## Cu₃TaZr₂ in P4/mmm
optPBE-vdW results
density of states within about 0.2 eV of the Fermi energy: 0.979 states/eV per atom

## Cr₂N₅VW₂ in R3m
MS1 results
remark: doubtful
density of states within about 0.2 eV of the Fermi energy: 0.385 states/eV per atom
near-E_F spin polarization: -23.09 %
maximum local spin moment: 2.675 Bohr magnetons

## AlLu₄Mg₃ in P4/mmm, -1.2% biaxial strain in the (001) plane
AM05 results
density of states within about 0.2 eV of the Fermi energy: 0.830 states/eV per atom

## K2ZrTaC6 in Fm-3m, on the lattice of K2ZrTaO6
DFT (PBEsol) results
density of states within about 0.2 eV of the Fermi energy: 0.532 states/eV per atom